At the PET-OMAD-S (machine-learned potential) level, B4 Li4 S1 Se6 Te1 (P1) shows an E$_f$ of -0.55 eV atom⁻¹. At the r2SCAN level, Ti2V4Pd3 (Fmm2) shows a calculated energy band gap of 0.00 eV.